First-principles data

## aqueous Si-N bond scission in Si(NH2)F2-NHSiH3 (a cluster representing silicon nitride) by H3PO4 in the presence of H3O⁺, 3 extra explicit H2O, [preassociated etchant] = 1 M, associative mechanism
ωB97M-V/SMD//B3LYP-D4 results
remark: this method missed its lab check
ΔG for forming the fourth intermediate, an adduct, from the isolated reactants at 25 °C: -74.3 kJ mol⁻¹
ΔG of TS5 (Si–N cleavage) vs. separated reactants at 25 °C: -21.8 kJ mol⁻¹
Gibbs free energy change from the separated reactants to the product complex at 25 °C: -87.2 kJ mol⁻¹

## hydrolytic Si–N scission mediated by aqueous H3PO4 in a Si(NH2)3-NH2 cluster representing silicon nitride, 3 added explicit waters, c(etchant) = 1 mol/L, along the associative path
ωB97M-V/SMD//B3LYP-D4 results
remark: this method missed its lab check
ΔG for forming the fourth intermediate, an adduct, from the isolated reactants at 25 °C: -70.6 kJ mol⁻¹
Gibbs free energy of the fourth transition state (Si-N bond cleavage) relative to the separated reactants at 25 °C: -33.9 kJ mol⁻¹